HfO2(001) (monoclinic, hydroxylated, bridging OH at 7.6 nm⁻²), O atom (in CHO2; bonded to C; accepting 2 H bonds from O) of reacted HCOOH (split into CHO2 (on Hf) and H (on O)), adsorbate coverage of 0.95 per nm²
functional: PBEsol ΔSCF on r2SCAN+rVV10 geometries
remark: its lab check passed, but had no case like this; other products may be lower
O 1s core ionization energy (relative to the vacuum level of the surface with no adsorbate, calibrated using one experimental peak): 537.04 eV
O 1s binding energy shift relative to the substrate peak: 1.64 eV

ZrO2(-111) (monoclinic, hydroxylated, bridging OH at 4.5 nm⁻²), surface O atom (bonded to H and Zr, and to W of the adsorbate; 0.5 Å above the adsorbate-free surface's top heavy atom) beside intact adsorbed WF6, adsorbate coverage of 0.75 per nm²
functional: r2SCAN ΔSCF on r2SCAN+rVV10 geometries
remark: its lab check passed, but had no case like this; a bond of the surface opens
O 1s core ionization energy (relative to the vacuum level of the surface with no adsorbate, calibrated using one experimental peak): 537.05 eV
O 1s binding energy shift relative to the substrate peak: 2.39 eV
initial-state O 1s chemical shift referenced to the substrate signal: 1.44 eV
relaxation contribution to the O 1s chemical shift with respect to the substrate peak: 0.95 eV

low-cristobalite SiO2 (101) facet terminated by single silanols at 4.9/nm², O atom (in C4H12NO3Si; bonded to O and C; accepting an H bond from O) of the adsorbed product of the step O-SiH2(NEt2)* + O3 → O-SiH2(NEtCHMe-OOOH)* (earlier: SiH2(NEt2)2 binds at O-H and loses NEt2 as HNEt2), adsorbate coverage of 0.61 per nm²
functional: HSE06 ΔSCF on r2SCAN+rVV10 geometries
remark: its lab check passed, but had no case like this; the product may have lower forms; less sure, as electrons probably drifted into a level that the hole pulls down
O 1s core ionization energy (relative to the vacuum level of the surface with no adsorbate, calibrated using one experimental peak): 539.23 eV
O 1s binding energy shift relative to the substrate peak: 1.28 eV

hydroxyl-terminated wurtzite ZnO(0001) with bridging OH at a surface density of 5.6 nm⁻², surface O atom (bonded to Zn, and to In of the adsorbate; accepting an H bond from O; 0.6 Å above the adsorbate-free surface's top heavy atom) beside the adsorbed product of the step O-In(NMe2)2* + H2O → O-In(NMe2)(OH)* + HNMe2 (earlier: In(NMe2)3 monomer binds at O-H and loses NMe2 as HNMe2), adsorbate coverage of 0.92 per nm²
functional: PBEsol ΔSCF on r2SCAN+rVV10 geometries
remark: its lab check passed, but had no case like this; the slab has an unscreened polarization field; the slab's own field lowers the top's lines by roughly 0.2 eV against the substrate's; the product may have lower forms
O 1s core ionization energy (relative to the vacuum level of the surface with no adsorbate, calibrated using one experimental peak): 532.22 eV
O 1s binding energy shift relative to the substrate peak: -1.30 eV

amorphous Ta2O5 with 4.7 OH per nm², surface O atom (bonded to 2 Ta, and to Al of the adsorbate; 2.2 Å below the adsorbate-free surface's top heavy atom) beside the adsorbed product of the step O-H* + O-AlMe(OiPr)* → (O)2Al(OiPr)* + CH4 (earlier: AlMe2(OiPr) monomer binds at O-H and loses Me as CH4), coverage 0.79 per nm²
functional: HSE06 ΔSCF on r2SCAN+rVV10 geometries
remark: its lab check passed, but had no case like this; one small patch, and a learned potential made the glass; the surface is metastable, as it has a lower form; the product may have lower forms
O 1s core ionization energy (relative to the vacuum level of the surface with no adsorbate, calibrated using one experimental peak): 535.64 eV
O 1s binding energy shift relative to the substrate peak: 0.32 eV